Simulation summary

- Sr2IrAuIn4 [Amm2], neutral Au vacancy, 32-atom cell: vdW-DF-cx density of states within about 0.4 eV of the Fermi energy 0.504 states/eV per atom
- InRuZr6 [R-3]: GAM (remark: doubtful: it includes the strain energy of another functional's geometry) formation energy per atom -0.10 eV atom⁻¹
- AlGa2P3 [Cc], neutral v_Al, 48-atom cell, from the pure elements: WC (remark: doubtful: it includes the strain energy of another functional's geometry) E_f 4.81 eV
- SrRbSb [P4/nmm], (100) surface, 5.6 Å film: HSE surface energy 0.31 J/m^2